Simulation summary

When the (0001) surface of ScTi3In3 [P63/m] (11.7 Å film) is calculated with MS0 (remark: doubtful: it includes the strain energy of another functional's geometry), the surface energy is 1.29 J m⁻².
When VCuGa2 [P4/mmm, no. 123] is calculated with TASK, the DOS within ~0.4 eV of E_F is 0.297 states/eV per atom.
We ran AM05 on a neutral Sb vacancy in LiMnSb [P4/nmm] (24-atom cell, from the pure elements) (remark: doubtful: it includes the strain energy of another functional's geometry) and found that its defect formation energy is 3.56 eV.
We ran PET-OMat-S (machine-learned potential) on the CoNi2Cu5 (11-20) surface [R3m, no. 160] (3.7 Å thick film) and found that its surface energy is 2.00 J m⁻².
We ran HSE on the (110) surface of In2GeTe [I-42d] (9.0 Å film) and found that its calculated band gap is 1.30 eV.
We ran r²SCAN on neutral V_Fe (next to 6 Fe and 2 Pt) in Fe7Pt [Im-3m, no. 229] (supercell of 32 atoms) and found that its DOS within ~0.4 eV of E_F is 0.542 states/eV per atom, its spin polarization ratio near the Fermi energy is -53.59 %, its net spin magnetization integrated over the cell is 77.6 Bohr magnetons and its maximum site-projected spin moment is 3.032 Bohr magnetons.
When neutral P_i in Sr2NiCuP2 [P-6m2, no. 187] (24-atom cell, chemical potentials of the pure elements) is calculated with r2SCAN+SOC, the defect formation energy is 0.71 eV.
When Na3Sr2CaSb2Bi [Amm2, no. 38] is calculated with HSE, the conduction-band effective mass is 0.14 m_0.